Simulation summary

HISS predicts that vacant O site near the boundary between non-crystalline Al2O3 and non-crystalline InGaZnO4 (1.2 Å from interface 1 in a-Al2O3, coordinated by 2 Al and 1 Ga, EF at the a-InGaZnO4 VBM, chemical potential referenced to O2 molecules) (remark: one site in one model; includes a wider rearrangement of the stack; not converged with the cell's size; not checked against measurements) has an E_form(q = +1) of 2.43 eV and an E_form(q = 0) of 5.37 eV.